{"compound": "In2GaAs2Sb", "space_group": "P3m1", "method": "GGA-PBE", "remark": "doubtful: it includes the strain energy of another functional's geometry", "formation energy [eV/atom]": -0.16}
{"compound": "ZnSnO2", "space_group": "P4/nmm", "method": "vdW-DF-cx", "formation energy [eV/atom]": -1.29}
{"compound": "NaSn5", "space_group": "P-42_1m", "method": "GGA-PBEsol", "formation energy [eV/atom]": -0.11}
{"compound": "Ti4AlC2As", "space_group": "P-6m2", "method": "MACE-MPA-0 (machine-learned potential)", "formation energy [eV/atom]": -0.83}
{"compound": "ScGaAl2N4", "space_group": "Pm", "method": "revTPSS", "remark": "doubtful: it includes the strain energy of another functional's geometry", "formation energy [eV/atom]": -1.20}
{"compound": "CoAl2Ni", "space_group": "Cm", "method": "optB88-vdW", "formation energy [eV/atom]": -0.52}
{"compound": "In2Sc3N5", "space_group": "C2/m", "method": "r²SCAN", "remark": "doubtful: it includes the strain energy of another functional's geometry", "formation energy [eV/atom]": -1.27}
{"compound": "ZnCuO2", "space_group": "P4mm", "method": "rev-vdW-DF2", "formation energy [eV/atom]": -0.86}
{"compound": "PbZnTe2", "space_group": "R-3m", "method": "PET-OMat-S (machine-learned potential)", "formation energy [eV/atom]": -0.28}
{"compound": "ScCuCr2S4", "space_group": "P4/mmm", "method": "GGA-PBE", "formation energy [eV/atom]": -0.64}
{"compound": "Pb2SSe", "space_group": "R-3m", "method": "r²SCAN", "remark": "doubtful: it includes the strain energy of another functional's geometry", "formation energy [eV/atom]": -0.67}
{"compound": "MgCuO2", "space_group": "Cm", "method": "GGA-PBE", "formation energy [eV/atom]": -1.46}
{"compound": "Ca2ZrMnBi4", "space_group": "P-4m2", "method": "RPBE", "formation energy [eV/atom]": -0.39}
{"compound": "In2Ga2PAs3", "space_group": "R3m", "method": "r²SCAN", "formation energy [eV/atom]": -0.40}
{"compound": "β′-MoO3", "space_group": "P2_1/c", "method": "optB88-vdW", "remark": "doubtful: it includes the strain energy of another functional's geometry", "formation energy [eV/atom]": -2.21, "experiment": "MoO3 (molybdite, Pnma): formation enthalpy = -745.2 kJ/mol (298 K)"}
{"compound": "Sr2NbSnO6", "space_group": "P4/mmm", "method": "SevenNet-l3i5 (machine-learned potential)", "formation energy [eV/atom]": -2.46}